DFT results

We ran LAK on r2SCAN geometries on GaN (P63mc) with Zr on 1.39% of the Ga sites (6.1×10²⁰ cm⁻³) (periodic array of neutral dopants, at the undoped r2SCAN lattice, no spin-orbit coupling) (remark: not checked against measurements) and found that its mean energy of the lowest Zr d level in the conduction band (above the valence band edge) is 4.17 eV, its bottom of the lowest Zr d level in the conduction band (above the valence band edge) is 4.13 eV, its top of the lowest Zr d level in the conduction band (above the valence band edge) is 4.21 eV, its filling of the lowest Zr d level in the conduction band is 0.0 % and its share on Zr of the lowest Zr d level in the conduction band is 62 %.